Computed values

Ru3Ge2 in P-6m2
functional: r²SCAN+rVV10
remark: doubtful: the average over energy may be far from the value at the Fermi level itself, and can even change the other way
average DOS within approximately ±0.2 eV of the Fermi level: 1.088 states/eV per atom

CSi3 in P3m1, (0001)-plane biaxial strain: +1%
functional: PBEsol
average DOS within approximately ±0.2 eV of the Fermi level: 0.180 states/eV per atom
strain energy per atom: 1.368 meV/atom
average in-plane normal stress (+ tensile, − compressive): 2.028 GPa

Fe2RuBiO6 in R3
functional: PBEsol
remark: doubtful
average DOS within approximately ±0.2 eV of the Fermi level: 0.537 states/eV per atom
DOS spin polarization near E_F: -81.07 %
maximum spin magnetic moment on a single atom: 3.552 μ_B

TaSiC2 in P3m1, (0001)-plane biaxial strain: +0.75%
functional: PBE
average DOS within approximately ±0.2 eV of the Fermi level: 0.207 states/eV per atom
strain energy per atom: 1.654 meV/atom
average in-plane normal stress (+ tensile, − compressive): 2.958 GPa

zincblende SnGe
functional: r²SCAN+rVV10
remark: doubtful
average DOS within approximately ±0.2 eV of the Fermi level: 0.014 states/eV per atom

CrHfN2 in P-6m2
functional: PBE
remark: doubtful
average DOS within approximately ±0.2 eV of the Fermi level: 0.403 states/eV per atom

TiIn2MnO6 in P-6m2, uniaxial strain ∥ [11-20]: -2%
functional: LDA
remark: doubtful: the average over energy may be far from the value at the Fermi level itself, and can even change the other way
average DOS within approximately ±0.2 eV of the Fermi level: 0.345 states/eV per atom
DOS spin polarization near E_F: -16.39 %

WHfTe4 in P2/m
functional: WC
average DOS within approximately ±0.2 eV of the Fermi level: 0.614 states/eV per atom